First-principles data

Task: estimate the r²SCAN result for BaCN2 [R-3m].
Answer: electronic permittivity 3.10, ionic permittivity 5.72, refractive index 1.76, birefringence 0.386, reflectance below the gap 0.076 and electronic polarisability 8.04 Å³ per formula unit